{"compound": "TiMoS4", "space_group": "P-6m2, No. 187", "system": "neutral sulfur vacancy (next to 3 Mo), simulation box of 24 atoms", "method": "PBE+D3(BJ)", "density of electronic states g(E) within roughly 0.4 eV on either side of the Fermi level [states/eV per atom]": 0.321}
{"compound": "ZnGaAlO4", "space_group": "Imma, No. 74", "system": "silver incorporated on the zinc sublattice, 1 in every 4 substituted", "method": "PBE+D3(BJ)", "net μ_spin per cell [Bohr magnetons]": 1, "max. atomic spin moment ms [Bohr magnetons]": 0.399}
{"compound": "CrTiZrN3", "space_group": "Imm2", "system": "(010) surface, 8.8 Å film", "method": "r2SCAN meta-GGA", "density of electronic states g(E) within roughly 0.2 eV on either side of the Fermi level [states/eV per atom]": 0.279, "spin polarisation near the Fermi level [%]": -54.75, "max. atomic spin moment ms [Bohr magnetons]": 3.211}
{"compound": "rutile-type silica", "system": "(100) slab, film thickness 18.9 Å", "lab value": "SiO2 (phase not stated): mean surface energy = 0.287 J/m²", "method": "DFT-LDA", "remark": "doubtful: it includes the strain energy of another functional's geometry", "γ_surf [J/m^2]": 1.65}
{"compound": "CuO", "space_group": "P42/mmc", "system": "N substituting for O, 25% N", "method": "r2SCAN meta-GGA", "density of electronic states g(E) within roughly 0.4 eV on either side of the Fermi level [states/eV per atom]": 0.436}
{"compound": "CoAgCu2", "space_group": "P-6m2, No. 187", "method": "EAM (force field)", "remark": "without LO-TO splitting", "ω_max(Γ) [cm^-1]": 264}
{"compound": "tetradymite-type Bi2Se2Te", "system": "sheet, 1L", "method": "PBE+D3(BJ)", "ionization potential [eV]": 5.88}
{"compound": "In3GaSe3S", "space_group": "P3m1, No. 156", "system": "arsenic incorporated on the sulfur sublattice, 1 in every 4 substituted", "method": "DFT-LDA", "remark": "doubtful", "net μ_spin per cell [Bohr magnetons]": 0.470, "max. atomic spin moment ms [Bohr magnetons]": 0.037}
{"compound": "HfZrS4", "space_group": "P21/c", "system": "(010) surface, 12.5 Å film", "method": "HSE06@PBE", "ionization potential [eV]": 6.95}
{"compound": "cobalt ditelluride", "space_group": "Pnnm, No. 58", "system": "(010) slab, film thickness 15.5 Å", "method": "DFT (PBEsol)", "density of electronic states g(E) within roughly 0.2 eV on either side of the Fermi level [states/eV per atom]": 0.509}
{"compound": "TiSnSSe3", "system": "arsenic incorporated on the sulfur sublattice in a sheet, 1 in every 6 substituted", "method": "DFT (PBEsol)", "calculated electronic gap between occupied and empty levels [eV]": 0.000}
{"compound": "2H-SnS2", "space_group": "P-3m1", "system": "sheet, 4 layers", "lab value": "SnS2 (P-3m1): electron affinity = 4.16 eV (single crystal, 300 K, slight surface contamination, possible band bending, XPS and IPES)", "method": "r2SCAN+D3(BJ)", "CBM depth below vacuum [eV]": 5.15}
{"compound": "HfNb3Al2C2", "space_group": "P3m1, No. 156", "method": "TPSS", "density of electronic states g(E) within roughly 0.4 eV on either side of the Fermi level [states/eV per atom]": 0.349}
{"compound": "ordered WSe1.5Te0.5", "space_group": "Pmn2_1, No. 31", "method": "DFT-LDA", "calculated minimum vertical band gap [eV]": 0.989}
{"compound": "MnP-type iridium monosilicide", "space_group": "Pnma, No. 62", "system": "(001) slab, film thickness 12.5 Å", "method": "DFT (PBE)", "remark": "doubtful: it includes the strain energy of another functional's geometry", "γ_surf [J/m^2]": 2.21}
{"compound": "ordered Ga0.5Al0.5P", "space_group": "R3m, No. 160", "system": "neutral phosphorus vacancy (next to 1 Al and 3 Ga), 32-atom supercell, elemental reference states", "method": "DFT (PBEsol)", "formation enthalpy [eV]": 3.28}
{"compound": "potassium sulphide", "space_group": "Fm-3m, No. 225", "system": "(111) slab, film thickness 12.9 Å", "method": "r2SCAN meta-GGA", "γ_surf [J/m^2]": 0.20}
{"compound": "MgGeTi2O6", "space_group": "R3, No. 146", "method": "HSE06 hybrid DFT", "calculated bandgap energy [eV]": 2.73}
{"compound": "AlGaO3", "space_group": "Pm, No. 6", "method": "DFT-LDA", "remark": "doubtful: it includes the strain energy of another functional's geometry", "energy of mixing ΔE_mix (reference states: Al2O3 and Ga2O3, both in space group R3m) [meV per atom]": 8.803}
{"compound": "MoSiC2", "space_group": "P63mc", "method": "PET-OMAD-S (machine-learned potential)", "compression modulus [GPa]": 211}
{"compound": "Co3NiCu2", "space_group": "C2/m", "system": "(100) surface, 6.2 Å film", "method": "DFT-LDA", "γ_surf [J/m^2]": 2.74}
{"compound": "NiMoP2", "space_group": "P6_3/mmc, No. 194", "method": "optB88-vdW", "remark": "doubtful: it includes the strain energy of another functional's geometry", "formation energy from the elements [eV atom⁻¹]": -0.54}
{"compound": "Cu4ZrPd3", "space_group": "Im-3m, No. 229", "method": "r2SCAN meta-GGA", "remark": "doubtful: it includes the strain energy of another functional's geometry", "energy of mixing ΔE_mix (reference states: CuZr and CuPd, both in space group Pm-3m) [meV per atom]": -34.25}
{"compound": "baddeleyite-type NbNO", "space_group": "P2_1/c, No. 14", "system": "(001) slab, film thickness 10.2 Å", "method": "DFT-LDA", "remark": "doubtful: it includes the strain energy of another functional's geometry", "γ_surf [J/m^2]": 1.93}